Simulation summary

At the r2SCAN meta-GGA level, the recoil ejection of MgF from the surface of initially bare MgO(100), then modified (O replaced by 2 F: 5.7 per nm²) (kick along the outward normal to the group MgF as a whole with ligands that it shared with its neighbours, which has 1 Mg-O, 3 Mg-F and 2 F-Mg bonds to the surface and whose Mg lies 0.16 Å below the highest atom, 1.41 nm² cell at 0 K) shows a magnesium–oxygen bond length to the surface before the kick of 1.97 Å, a ⟨d(Mg-F)⟩ to the surface before the kick of 1.95 Å, a ⟨d(F-Mg)⟩ to the surface before the kick of 2.08 Å, a Mg-F bond length within the group before the kick of 1.94 Å, a sum of Bader charges over the group's atoms prior to recoil of 0.82 e and a QTAIM charge of the kicked Mg atom prior to the kick of 1.69 e.